Computed values

compound  space group  system  theory  result
Au5Cu3Sn8  C2/m, monoclinic  -0.75% biaxial strain parallel to (001)  DFT-PBE  mean atomic volume 21.9 Å³/atom
MoReS3Se  -  2D slab, strained -0.5% along both in-plane axes  DFT-PBE  average distance from each atom to its closest neighbor 2.417 Å; geometric thickness (center to center of the outermost atoms) 3.456 Å; shortest bond length from Re to its first coordination sphere 2.374 Å; maximum first-shell Re–neighbour separation r_max 2.519 Å